Simulation summary

According to r2SCAN+rVV10, tetragonal CdLi2SiSe4 in I-42m, #121 has a magnetic moment of 0.00 μB per atom.

According to r2SCAN+U+rVV10, rhombohedral MnLiI3 in R-3, #148 has a magnetic moment of 0.00 μB per atom.

At the r2SCAN level, tetragonal ZnCu4 in I4/m, #87 shows a magnetic moment of 0.00 μB per atom.

At the r2SCAN level, rhombohedral silver antimony selenide (AgSbSe2) in R-3m, #166 shows a magnetic moment of 0.00 μB per atom.

According to r2SCAN, YTh3N in Pm-3m has a magnetic moment of 0.00 μB per atom.

According to r2SCAN, orthorhombic Ga2CuPt2Tb in Cmmm, #65 (remark: 4f moments left out) has a magnetic moment of 0.00 μB per atom.

According to HSE06+D3, tetragonal Al2BeSiN4 in I-4, #82 has a magnetic moment of 0.00 μB per atom.

At the r2SCAN+rVV10 level, triclinic ZrBi8As7S24 in P1, #1 shows a magnetic moment of 0.00 μB per atom.

According to r2SCAN, Cu6TaNbSe8 in F-43m has a magnetic moment of 0.00 μB per atom.

According to r2SCAN, orthorhombic Cu6Pd6La in Immm, #71 has a magnetic moment of 0.00 μB per atom.

At the r2SCAN+rVV10 level, Sr2(CN2)F2 in P-3m1 shows a magnetic moment of 0.00 μB per atom.

According to r2SCAN+rVV10, triclinic Sn16In31TaS16 in P1, #1 has a magnetic moment of 0.00 μB per atom.